Computed values

[r²SCAN+rVV10] CdAlBiTe [R3m]: C11 = 73.2 GPa, C12 = 30.4 GPa, C13 = 26.8 GPa, C33 = 83.9 GPa, C44 = 16.7 GPa, C14 = -6.2 GPa
[r2SCAN] trigonal TiCe₆Si₂S₁₄ [P3]: Vzz(Ti) = 5.02 ×10²¹ V/m², titanium electric field gradient (EFG) asymmetry parameter = 0.00, absolute value of the nuclear quadrupole coupling constant of titanium = 30.0 MHz, highest-frequency Ti NQR line = 6.42 MHz
[r2SCAN] rhombohedral Ru₃Se₈ [R-3]: volume per atom = 20 Å^3/atom
[r2SCAN] Zr2FeZn [P4/mmm]: dip position in the reflection spectrum = 570 nm, reflectivity at the dip = 47 %
[r²SCAN shifted to the HSE06 gap] trigonal Ta₂ScK₃O₈ [P-3m1]: ordinary index no at 589 nm (E ⊥ c) = 1.78, refractive index along the c axis at 589 nm = 1.84
[r2SCAN] monoclinic ZrHfS [C2/m]: Vzz(Hf) = -2.59 ×10²¹ V/m², hafnium electric field gradient (EFG) asymmetry parameter = 0.39, absolute value of the nuclear quadrupole coupling constant of hafnium = 211 MHz, highest-frequency Hf NQR line = 44.6 MHz, Vzz(Zr) = -1.03 ×10²¹ V/m², zirconium electric field gradient (EFG) asymmetry parameter = 0.54
[r²SCAN+U] monoclinic FeMgCa₂Si₄O₁₂ [C2]: Vzz(Mg) = 0.44 ×10²¹ V/m², magnesium electric field gradient (EFG) asymmetry parameter = 0.25, absolute value of the nuclear quadrupole coupling constant of magnesium = 2.13 MHz, highest-frequency Mg NQR line = 0.632 MHz, Vzz(Fe) = 20.0 ×10²¹ V/m², iron electric field gradient (EFG) asymmetry parameter = 0.14
[r2SCAN] Ta4NbMo [C2/m]: Fermi-level density of states = 1.08 per eV per atom